{"formula": "MgAl2S4 on In2Se3-tet", "xc": "r2SCAN+rVV10 with HSE06 band edges", "remark": "this method failed a lab check: barrier for holes", "hole barrier from In2Se3-tet into MgAl2S4 [eV]": 0.455}
{"formula": "MgAl2Se4/MoSeS van der Waals heterostructure", "xc": "r2SCAN+rVV10 with HSE06 band edges", "remark": "this method failed a lab check: barrier for holes", "hole barrier from MoSeS into MgAl2Se4 [eV]": -0.901}
{"formula": "MoSTe/MoSi2N4 van der Waals heterostructure", "xc": "r2SCAN+rVV10 with HSE06 band edges", "remark": "this method failed a lab check: barrier for holes", "hole barrier from MoSi2N4 into MoSTe [eV]": -1.27}
{"formula": "YOBr/In2Se3-tet van der Waals heterostructure", "xc": "r2SCAN+rVV10 with HSE06 band edges", "remark": "this method failed a lab check: barrier for holes", "hole barrier from In2Se3-tet into YOBr [eV]": 2.55}
{"formula": "WTeS/PtSeS van der Waals heterostructure", "xc": "r2SCAN+rVV10 with HSE06 band edges", "remark": "this method failed a lab check: barrier for holes", "hole barrier from PtSeS into WTeS [eV]": -0.675}
{"formula": "SnO/MoTeSe van der Waals heterostructure", "xc": "r2SCAN+rVV10 with HSE06 band edges", "remark": "this method failed a lab check: barrier for holes", "hole barrier from MoTeSe into SnO [eV]": 0.459}
{"formula": "MoSeS/SbI3 van der Waals heterostructure", "xc": "r2SCAN+rVV10 with HSE06 band edges", "remark": "this method failed a lab check: barrier for holes", "hole barrier from SbI3 into MoSeS [eV]": -0.164}
{"formula": "MgAl2S4/SnSb2Te4 van der Waals heterostructure", "xc": "r2SCAN+rVV10 with HSE06 band edges", "remark": "this method failed a lab check: barrier for holes", "hole barrier from SnSb2Te4 into MgAl2S4 [eV]": 0.989}
{"formula": "WSSe on WSeTe", "xc": "r2SCAN+rVV10 with HSE06 band edges", "remark": "this method failed a lab check: barrier for holes", "hole barrier from WSeTe into WSSe [eV]": 0.559}
{"formula": "MgI2/Mo0.5W0.5Te2 van der Waals heterostructure", "xc": "r2SCAN+rVV10 with HSE06 band edges", "remark": "this method failed a lab check: barrier for holes", "hole barrier from Mo0.5W0.5Te2 into MgI2 [eV]": 1.89}
{"formula": "MoSeTe on Mo0.5W0.5S2", "xc": "r2SCAN+rVV10 with HSE06 band edges", "remark": "this method failed a lab check: barrier for holes", "hole barrier from Mo0.5W0.5S2 into MoSeTe [eV]": -1.01}
{"formula": "ZrNCl on GeI2", "xc": "r2SCAN+rVV10 with HSE06 band edges", "remark": "this method failed a lab check: barrier for holes", "hole barrier from GeI2 into ZrNCl [eV]": 1.17}
{"formula": "MoSi2N4 on MoSe2", "xc": "r2SCAN+rVV10 with HSE06 band edges", "remark": "this method failed a lab check: barrier for holes", "hole barrier from MoSe2 into MoSi2N4 [eV]": 0.397}
{"formula": "MoTeSe/WSSe van der Waals heterostructure", "xc": "r2SCAN+rVV10 with HSE06 band edges", "remark": "this method failed a lab check: barrier for holes", "hole barrier from WSSe into MoTeSe [eV]": 0.516}